The 119Sn Mössbauer spectrum of hexagonal Ta₂V₃Sn (P6₃/mmc) was studied in r2SCAN, where its Sn Mössbauer shift δ (w.r.t. CaSnO₃ or SnO₂) equals 1.45 mm/s, its Mössbauer quadrupole splitting of tin equals 0.82 mm/s, its tin electric field gradient (Vzz) equals -9.93 ×10²¹ V/m² and its EFG asymmetry parameter η at the Sn site equals 0.00. The 119Sn Mössbauer spectrum of monoclinic Pd₄SnTe₅ (C2/m) was studied in r2SCAN+rVV10, where its Sn Mössbauer shift δ (w.r.t. CaSnO₃ or SnO₂) equals 2.21 mm/s, its Mössbauer quadrupole splitting of tin equals 0.80 mm/s, its tin electric field gradient (Vzz) equals -9.00 ×10²¹ V/m² and its EFG asymmetry parameter η at the Sn site equals 0.64.